DFT results

bare Mo(110) slab, tricarbonyl(cycloheptatriene)molybdenum adsorbed on a full inhibitor layer of bis(dimethylamino)dimethylsilane (bound by SiMe2(NMe2)2 → SiC6H17N2* + ½ H2; 2.0 per nm²), less one molecule per cell,, surface cell area 1.54 nm²
functional: r²SCAN+rVV10
remark: not checked against measurements; the adsorbed molecule has taken so much charge that it has all but reacted
molecular E_ads, negative for exothermic adsorption: -5.84 eV

amorphous Ta2O5 with 4.7 OH per nm², H2 adsorbed on a full inhibitor layer of butylphosphonic acid (bound by BuPO3H2 + OH* → PC4H10O3* + H2O; 4.7 per nm²), 1.27 nm² cell
functional: HSE06-D3(BJ)//r²SCAN+rVV10
remark: r2SCAN+rVV10 missed its lab check on layers' densities and losses; one patch of a glass that a learned potential made; the reference surface relaxed to a lower form; the slab has a lower form
molecular E_ads, negative for exothermic adsorption: -0.17 eV

amorphous SiO2 with 4.1 OH per nm², MoO2Cl2 adsorbed on a full inhibitor layer of acetic acid (bound by AcOH + OH* → C2H3O2* + H2O; 3.4 per nm²), less one molecule per cell,, 1.45 nm² cell
functional: optB88-vdW//r²SCAN+rVV10
remark: not checked against measurements; one patch of a glass that a learned potential made; the slab has a lower form
molecular E_ads, negative for exothermic adsorption: -0.84 eV

bare TiN(100) surface, tricarbonyl(2,3-dimethylbutadiene)ruthenium adsorbed on a full inhibitor layer of pyridine (bound by pyridine → C5H4N* + ½ H2; 4.5 per nm²), surface cell area 1.78 nm²
functional: rev-vdW-DF2//r²SCAN+rVV10
remark: not checked against measurements; its electronic state is in doubt
molecular E_ads, negative for exothermic adsorption: -0.44 eV

bare Ru(0001) slab, H2O adsorbed on a full inhibitor layer of ethanethiol (bound by EtSH → C2H5S* + ½ H2; 6.3 per nm²), surface cell area 1.57 nm²
functional: RPBE//r²SCAN+rVV10
remark: r2SCAN+rVV10 missed its lab check on layers' densities and losses
molecular E_ads, negative for exothermic adsorption: 0.55 eV

amorphous HfO2 with no terminating surface groups, HfCl4 adsorbed on a full inhibitor layer of (dimethylamino)trimethylsilane (bound by SiMe3(NMe2) → SiC3H9* + C2H6N*; 0.8 per nm²), surface cell area 1.19 nm²
functional: rev-vdW-DF2//r²SCAN+rVV10
remark: not checked against measurements; one patch of a glass that a learned potential made
molecular E_ads, negative for exothermic adsorption: -2.61 eV

a-TiO2 (4.1 OH/nm²), HfCl4 adsorbed on a full inhibitor layer of butylphosphonic acid (bound by BuPO3H2 + OH* → PC4H10O3* + H2O; 3.4 per nm²), surface cell area 1.46 nm²
functional: HSE06-D3(BJ)//r²SCAN+rVV10
remark: not checked against measurements; one patch of a glass that a learned potential made
molecular E_ads, negative for exothermic adsorption: -1.67 eV

amorphous MoO3 with 4.1 OH/nm² (model of the native oxide on Mo), HfCl4 adsorbed on a full inhibitor layer of (dimethylamino)trimethylsilane (bound by SiMe3(NMe2) + H* → SiC3H9* + C2H7N; 2.7 per nm²), less one molecule per cell,, surface cell area 1.46 nm²
functional: rev-vdW-DF2//r²SCAN+rVV10
remark: not checked against measurements; one patch of a glass that a learned potential made
molecular E_ads, negative for exothermic adsorption: -0.97 eV

bare W(110) slab, pentakis(dimethylamido)tantalum adsorbed on a full inhibitor layer of aniline (bound by aniline → C6H6N* + ½ H2; 2.0 per nm²), surface cell area 1.48 nm²
functional: rev-vdW-DF2//r²SCAN+rVV10
remark: not checked against measurements
molecular E_ads, negative for exothermic adsorption: -0.95 eV

a-Al2O3 (7.2 OH/nm²), (cyclopentadienyl)trimethoxohafnium adsorbed, surface cell area 1.11 nm²
functional: optB88-vdW//r²SCAN+rVV10
remark: not checked against measurements; one patch of a glass that a learned potential made; the slab has a lower form
molecular E_ads, negative for exothermic adsorption: -1.97 eV

amorphous Si3N4 with surface densities of 4.3 NH2 and 4.3 NH per nm², hexafluoroacetylacetone (enol) adsorbed, surface cell area 1.16 nm²
functional: HSE06-D3(BJ)//r²SCAN+rVV10
remark: not checked against measurements; one patch of a glass that a learned potential made; the slab has a lower form
molecular E_ads, negative for exothermic adsorption: -0.75 eV

bare Cu(110) slab, HfCl4 adsorbed, surface cell area 1.08 nm²
functional: RPBE//r²SCAN+rVV10
remark: not checked against measurements
molecular E_ads, negative for exothermic adsorption: -0.05 eV